Within r2SCAN, Si: the Si(001) surface with 1 Cl, 3 Ge and 2 Si added, structure 83a1b3 is found to have an energy from the start of -0.42 eV.